1. Mg3CdZn3O7 (space group R3m), -1.2% biaxial strain in the (0001) plane: r2SCAN meta-GGA calculated energy gap 0.95 eV
2. NiO (nickel(II) oxide) (space group I4/mmm): DFT (PBEsol) (remark: not the ground state) calculated energy gap 0.00 eV [experimental value: NiO (phase not stated): band gap = 3.7 eV (from high-temperature measurements, conductivity and photoconductivity)]
3. Mn4SnSb3 (space group P-6m2), spins parallel: DFT (PBEsol) calculated energy gap 0.00 eV
4. Y2NiPdAs2 (space group Pmc21): r2SCAN meta-GGA calculated energy gap 0.00 eV
5. TaAg5Zn4 (space group P4/mmm): r2SCAN meta-GGA calculated energy gap 0.00 eV
6. TaPd (space group P4/nmm), +3% biaxial strain in the (001) plane, other dimensions held: LDA+SOC calculated energy gap 0.00 eV
7. SrAg2S2 (space group I41/amd), -0.75% uniaxial strain along [100]: mBEEF calculated energy gap 2.67 eV
8. Ti2Pd3NiGe3 (space group Amm2), -2.25% biaxial strain in the (001) plane, other dimensions held: optB88-vdW calculated energy gap 0.00 eV
9. HfSnO4 (space group P-4m2), at 9 GPa: HSE06 hybrid DFT calculated energy gap 3.51 eV
10. α-triphosphorus pentanitride (space group C2/c): HSE06 hybrid DFT calculated energy gap 5.12 eV [experimental value: P3N5 (amorphous): optical gap = 5.1 eV (film, approximate value)]
11. YMnFeGe2 (space group I-4m2), +1.5% biaxial strain in the (001) plane: r2SCAN meta-GGA calculated energy gap 0.00 eV
12. NaAlSTe (space group I212121): M11 calculated energy gap 8.03 eV
13. YTi2Ge4 (space group Immm): r2SCAN+SOC calculated energy gap 0.00 eV
14. C6H2Al2Cl2O4 (space group P-1): r2SCAN+D3(BJ) calculated energy gap 2.67 eV
15. Ta2Al3 (space group Cmcm), at 5 GPa: DFT-LDA calculated energy gap 0.00 eV
16. FePt4Zn (space group P4/mmm), -1.5% biaxial strain in the (001) plane: AM05 calculated energy gap 0.00 eV